| Crystal | Space group | Case | Theory | Remark | Result |
|---|---|---|---|---|---|
| diamond cubic Si | - | Au-C pair (Au_Si–Cᵢ), net spin 2 μB at charge +1 and 1 μB at charge 0 | HISS | the same atoms are lower as another defect; the spin is unsure; such barriers missed their lab check, and real ones can be far lower | Marcus barrier for conduction-band electron capture by the +1 charge state 2.23 eV; Marcus barrier for hole capture in charge state 0 0.03 eV |
| Ni₂Al₃ | P-3m1, no. 164 | vacancy-mediated migration of Pd, on Al's site, paired with a vacancy of Al, rich limits set by the pure elements or spontaneous vacancies, ignoring other compounds | optB86b-vdW on r2SCAN geometries | the same calculation in r2SCAN missed its lab check; diffusion in real samples may be far faster | activation energy of diffusion with equilibrium vacancies, Ni-rich 2.79 eV; activation energy of diffusion with equilibrium vacancies, Al-rich 3.82 eV |
| aqueous [ReO3(C2HO4)(H2O)2] | - | distorted octahedral, singlet, ligand bound by 1 carboxyl O, protonated at carboxyl O; ligand, in any protonation state: oxalate | ωB97M-V/SMD//B3LYP-D4 with no outer waters | - | Re–ligand Wiberg bond order (carboxyl O donor) 0.33; smallest Wiberg bond order between Re and an oxo ligand 1.57; maximum Re–O(oxo) Wiberg bond index (WBI) 1.59; smallest WBI between Re and a coordinated water molecule 0.24; Re–H₂O Wiberg bond order (highest value) 0.26 |
| α-quartz SiO2(10-10) with 7.6 vicinal silanols per nm², after adsorbing 1.5 HCl per nm² | - | reaction HCl(g) → HCl(surface, split or whole), 1.31 nm² cell | RPA@PBEsol//r2SCAN+rVV10 | not checked against measurements | cumulative average reaction energy up to this coverage, starting from zero -0.23 eV |